First-principles data

Fe1 In2 La1 (space group Cmcm)
functional: r2SCAN + SOC
orbital moment μ_L of La for b-axis magnetisation: -0.019 μ_B

SrIr4Zn8 (space group I4/mmm)
functional: DFT-r2SCAN
V_zz(Ir): -32.3 ×10²¹ V/m²
η_Q(Ir): 0.21